Computed values

| Compound | Space group | System | Theory | Volume [Å3/atom] |
|---|---|---|---|---|
| Cu1 Ti4 Zr1 | P4/mmm | - | DFT-LDA | 16.1 |
| Ge1 Si5 | P3m1 | - | DFT-LDA | 19.9 |
| MgHg2O3 | P3m1 | - | GGA-PBEsol | 15.3 |
| Ag1 Hg2 In1 Se4 | I4̄2m | (001)-plane biaxial strain: -3% | r2SCAN+D3(BJ) | 27.9 |